First-principles data

AlN:Ca,Ti (8.33 and 8.33 cat%, respectively), layered hexagonal structure with the layers fixed flat, epitaxially strained to the (0001) plane of the wurtzite phase at -1% biaxial strain, single Al40Ca4Ti4N48 SQS by r2SCAN+rVV10 → effective coordination number of N 3.3, mean bond length of N 1.826 Å
3C-silicon carbide, Al_Si-Al_Si pair, 3C polytype, charge -1, spin 1/2, about C2v symmetry, nucleus: Al with 4 C at 1.96 to 2.01 Å, part of the defect, 2.01 Å from the atom with the most spin, mean of 2 alike by r2SCAN on HSE06 geometries (remark: the isotropic part lacks core polarization) → isotropic ²⁷Al hyperfine coupling a -20.5 MHz, axial ²⁷Al hyperfine coupling b (A∥ = a + 2b) 7.67 MHz
non-crystalline Ga-Zn oxide of metal composition Ga:Zn = 1:5, Zn atom (bonded to 4 O; 3.02 Å from the defect) at an O vacancy with one H 2.3 Å away (charge -1; as H on metal; the missing O was bonded to 1 Ga and 3 Zn; the metals nearest to the vacant site are Zn at 1.3 Å, Ga at 1.5 Å, Zn at 2.0 Å, Zn at 2.4 Å and Zn at 3.5 Å) by r2SCAN (remark: such values missed their lab check; a learned potential made the glass; metals trap two of the electrons, and in HSE06 such forms are almost never as stable as charge +1) → quadrupole coupling C_Q of ⁶⁷Zn 11.0 MHz, field-gradient asymmetry η 0.30
near-interface V_O for SiO2 on polar 4H-SiC faces, model 3, 0.6 Å into the amorphous SiO2 from interface 2, the C face, (000-1), of 4H-SiC against SiO2, total charge +1, reaction: among the atoms of Si-H-C, a step that breaks C-H and Si-H and forms C-Si and O-H by HISS + transition-state theory with a kT/h prefactor (remark: one path at one site in one model; a more direct path may be much lower; the products have a lower arrangement; not checked against measurements) → log10 of the zero-point-corrected reverse rate per second (at 125 °C) -0.4, log10 of the zero-point-corrected reverse rate per second (at 400 °C) 5.2
pristine anatase TiO2(101), surface Ti atom (bonded to 5 O, and to C of the adsorbate; 0.7 Å below the adsorbate-free surface's top heavy atom) beside intact adsorbed AlMe3, adsorbate coverage of 0.86 per nm² by r2SCAN+rVV10 → shortest bond length Ti-O 1.91 Å, longest bond length Ti-O 1.97 Å, bond length Ti-C (to the adsorbate) 2.37 Å
V_O with NH added, near the amorphous SiO2/amorphous InGaZnO4 interface, within non-crystalline InGaZnO4, 3.3 Å from interface no. 1 by r2SCAN (remark: one site in one model; the glass itself may hold the carrier; the passivant doesn't stay bonded at the defect; includes a wider rearrangement of the stack; an unsure charge correction; its depth differs with its charge; the same calculation in HSE06 missed its lab check) → transition level above valence band of amorphous InGaZnO4 (+6/+4) 0.27 eV, transition level above valence band of amorphous InGaZnO4 (+4/+2) 0.71 eV
hydroxylated α-Al2O3(1-102) with 4.1 terminal OH and 4.1 bridging OH per nm², with HBr adsorbed, molecularly adsorbed at 0.82 per nm² by RPBE-D3//r2SCAN+rVV10 (remark: not checked against measurements; at best metastable, as a reacted form is lower in r2SCAN+rVV10) → adsorption energy (negative if bound) -0.31 eV
Al in Fm-3m, Bi substitutional by RPBE on r2SCAN geometries (remark: not checked against measurements) → solution energy (against bulk Bi) 1.83 eV
mercury-doped GaAs (F-43m) with a dopant concentration of 3.4×10²⁰ atoms/cm³ (1.56% of the gallium replaced), periodically repeated neutral dopants, lattice constants fixed at the undoped r2SCAN values, no SOC by LAK on r2SCAN geometries (remark: the same calculation in HSE06 missed its lab check) → rise of the absorption edge 0.163 eV, optical effective mass of the holes 0.460 m_e, unscreened plasma energy 1.01 eV
rutile germania in P4_2/mnm, No. 136, Fe_Ge, charge +1, spin 3/2, about D2h symmetry, nucleus: Ge with 6 O at 1.86 to 1.90 Å, 2.89 Å from the atom with the most spin, mean of 2 alike by r2SCAN on HSE06 geometries → quadrupole coupling eQVzz/h of ⁷³Ge 13.0 MHz, net spin on the atom (in its Voronoi cell) 0.007 electrons
amorphous 4:1:1 indium-gallium-zinc oxide, In atom (bonded to 4 O; 3.61 Å from the defect) at an O vacancy with one H 2.5 Å away (charge -1; as H on metal; the missing O was bonded to 4 In; the metals nearest to the vacant site are In at 1.9 Å, In at 2.0 Å, In at 2.0 Å, In at 2.4 Å and In at 3.7 Å) by r2SCAN (remark: not checked against measurements; a learned potential made the glass; the structure isn't a minimum in HSE06; it may ionize in a larger cell; metals trap two of the electrons, and in HSE06 such forms are almost never as stable as charge +1; includes a lasting rearrangement of the glass; without the cell's charged background, about 0.2 eV higher per unit of positive charge; with the core hole its sign may differ) → initial-state In 1s binding-energy shift (relative to its element's mean in the defect-free film) 0.56 eV, initial-state In 1s binding-energy shift (relative to the same atom without the defect) -0.14 eV
non-crystalline Ga2O3, O atom (neighbours Ga at 1.81 Å (which has 4 O), Ga at 1.84 Å (4 O), Ga at 2.03 Å (5 O)), melt-quench model no. 7, without defects, 1 eV smearing, energy calibration from the experimental ZnO peak position by r2SCAN with a full core hole (remark: such values missed their lab check; a learned potential made the glass) → onset of the O K-edge absorption (where the cross-section reaches 0.25 Mb) 532.13 eV, centroid of the O K-edge absorption (over 528 to 548 eV) 539.11 eV, peak energy of the O K-edge absorption (1st of 3 peaks) 534.4 eV, peak energy of the O K-edge absorption (2nd of 3 peaks) 539.1 eV, peak energy of the O K-edge absorption (3rd of 3 peaks) 542.1 eV
zirconium-doped rutile GeO2 (P42/mnm), 6.25% Ge-site substitution, 2.2×10²¹ cm⁻³, periodically repeated neutral dopants, lattice constants fixed at the undoped r2SCAN values, no SOC by r2SCAN (remark: not checked against measurements) → shift of the valence band edge on doping (aligned at the host's cores) -0.014 eV, spectral weight kept by the valence band edge 98 %, share of the valence band edge on Zr 0.1 %, shift of the conduction band edge on doping (aligned at the host's cores) 0.325 eV, spectral weight kept by the conduction band edge 88 %, share of the conduction band edge on Zr 0.6 %
B-O bond breaking by aqueous H3PO4 etchant in a B(OH)2-OSi(OH)3 cluster model of BSG (borosilicate glass), +1 explicit H2O, [etchant] = 1 M, associative route by r2SCAN-D4/SMD//B3LYP-D4 (remark: this method missed its lab check; the change with temperature is unreliable) → log10 of the Eyring rate per bond in s⁻¹ (80 °C, 1 mol/L of etchant) 5.3, log10 of the Eyring rate per bond in s⁻¹ (160 °C, 1 mol/L of etchant) 4.7
(Mg, Hf)-codoped w-Al0.75Sc0.25N with Mg on 4.17% and Hf on 4.17% of cation sites, no applied stress, one quasirandom Al32Sc12Hf2Mg2N48 supercell, lowest-energy route found for polarity inversion of 48 f.u., path unconstrained by r2SCAN (remark: not checked against measurements) → switching barrier 67.0 meV per formula unit
Hf on Mo's site near the interface of amorphous HfO2 on monolayer MoS2, 3.0 Å into the monolayer MoS2 from interface 2, at a site bonded to 6 S, Fermi level at the VBM of monolayer MoS2, against hcp Hf and bcc Mo by HSE06+D3(BJ) (remark: one site in one model; a hybrid's energy for a metal is a doubtful reference; not checked against measurements) → formation energy (charge +1) -0.69 eV, formation energy (charge -1) 0.14 eV, formation energy (charge -2) 1.30 eV